Computed values

crystal, system, method, "shortest N–Sn bond length, q = -1 [Å]"
alpha-stannous oxide, nitrogen in an interstitial position, DD-RSH-CAM, 1.97